DFT results

At the r2SCAN meta-GGA level, SrNi4Cu8 [I4/mmm] shows a r2SCAN λ⟨ω²⟩ with spin-orbit correction where applied of 59 meV² and a logarithmic average phonon frequency ω_log in r2SCAN, including any spin-orbit correction of 17.0 meV.
According to Eliashberg theory (on r²SCAN's linear response, with PBEsol's spin-orbit correction), Ti4WIr3 [I4/mmm] has a r2SCAN λ⟨ω²⟩ with spin-orbit correction where applied of 173 meV² and an ω_ln of 13.7 meV.
At the r2SCAN meta-GGA level, monoclinic Zr2Ni6Cu [C2/m, no. 12] shows a r2SCAN λ⟨ω²⟩ with spin-orbit correction where applied of 102 meV² and an ω_ln of 18.8 meV.
At the r2SCAN meta-GGA level, orthorhombic BaAgGe [Imm2, no. 44] shows a r2SCAN λ⟨ω²⟩ with spin-orbit correction where applied of 28 meV² and an ω_ln of 10.0 meV.
According to r2SCAN meta-GGA, orthorhombic Sc3Ni2Si3 [Cmcm, no. 63] has a r2SCAN λ⟨ω²⟩ with spin-orbit correction where applied of 152 meV² and a logarithmic average phonon frequency ω_log in r2SCAN, including any spin-orbit correction of 21.8 meV.
According to Eliashberg theory (on r²SCAN's linear response, with PBEsol's spin-orbit correction), Hf3InN [Cmcm] has a r2SCAN λ⟨ω²⟩ with spin-orbit correction where applied of 213 meV² and an ω_ln of 15.2 meV.
According to r2SCAN meta-GGA, monoclinic Zr2Ti2C3 [C2/m, no. 12] has a r2SCAN λ⟨ω²⟩ with spin-orbit correction where applied of 650 meV² and a logarithmic average phonon frequency ω_log in r2SCAN, including any spin-orbit correction of 39.0 meV.
At the r2SCAN meta-GGA level, orthorhombic Sr2Cu2In [Immm, no. 71] shows a r2SCAN λ⟨ω²⟩ with spin-orbit correction where applied of 43 meV² and a logarithmic average phonon frequency ω_log in r2SCAN, including any spin-orbit correction of 9.5 meV.